Q: What does HSE06 give for Zn3CdIn2P2N8 [P1] (remark: doubtful: it includes the strain energy of another functional's geometry)?
A: The energy of mixing from Zn2InPN4 and Cd2InPN4 in the Pmn21 structure is 12.56 meV/atom.

Task: estimate the HSE06 result for ZnCd$_3$In$_2$P$_2$N$_8$ [P1, #1] (remark: doubtful: it includes the strain energy of another functional's geometry).
Answer: energy of mixing from Zn2InPN4 and Cd2InPN4 in the Pmn21 structure 12.87 meV/atom